We ran DFT-r2SCAN on Y3RhPt2 (Cmmm) and found that its imaginary part of the interband dielectric function at 0.5 eV is 41, its imaginary part of the interband dielectric function at 0.75 eV is 21, its imaginary part of the interband dielectric function at 1 eV is 13, its imaginary part of the interband dielectric function at 1.25 eV is 11, its imaginary part of the interband dielectric function at 1.5 eV is 11 and its imaginary part of the interband dielectric function at 2 eV is 9.3.